Computed values

According to PBEsol, Mg2Sc2Ni (I4/mmm) has a lowest optical phonon at the zone centre (negative if imaginary) of 117.9 cm⁻¹.

According to r2SCAN, Ir3Ga2Al (P4/mmm) ((001) biaxial strain, ε = +0.75%) has a lowest optical phonon at the zone centre (negative if imaginary) of 68.21 cm⁻¹.

At the GFN1-xTB (tight binding) level, Nb2S (P4/nmm) (+3% uniaxial strain along [110]) (remark: doubtful: it relaxed to a cell whose proportions differ from the given one's by over 8%) shows a lowest optical phonon at the zone centre (negative if imaginary) of -35.99 cm⁻¹.

At the PET-OMat-S (machine-learned potential) level, AuSiP2 (P-4m2) shows a lowest optical phonon at the zone centre (negative if imaginary) of 90.11 cm⁻¹.

At the optB88-vdW level, CuInSnS4 (I-4) shows a lowest optical phonon at the zone centre (negative if imaginary) of 77.65 cm⁻¹.

According to PBEsol, Cs2Ag3H5 (C2/m) has a lowest optical phonon at the zone centre (negative if imaginary) of -119.7 cm⁻¹, a mean electronic relative permittivity of 6.139 and a long-wavelength refractive index (mean over directions) of 2.478.

According to PET-MAD-S 1.6 (machine-learned potential), LiCaSb (P4/nmm) has a lowest optical phonon at the zone centre (negative if imaginary) of 82.26 cm⁻¹.

At the PBEsol level, WRh2Ni (I4/mmm) shows a lowest optical phonon at the zone centre (negative if imaginary) of 150.6 cm⁻¹.

At the PBEsol level, InGaSSe2 (Cc) ((010) biaxial strain, ε = -1.5%) shows a lowest optical phonon at the zone centre (negative if imaginary) of 45.98 cm⁻¹.

According to rVV10, As4O2S2TeSe (Cm) has a lowest optical phonon at the zone centre (negative if imaginary) of -211.4 cm⁻¹.

According to r2SCAN, BaAu3Ag2 (P6/mmm) has a lowest optical phonon at the zone centre (negative if imaginary) of 39.04 cm⁻¹.

At the r2SCAN level, ordered Ba0.75Ca0.25S (Cmmm) shows a lowest optical phonon at the zone centre (negative if imaginary) of 64.68 cm⁻¹, a mean lattice thermal conductivity at 300 K of 3.245 W/(m K) and a mean lattice thermal conductivity at 300 K with a single isotope of each element of 3.256 W/(m K).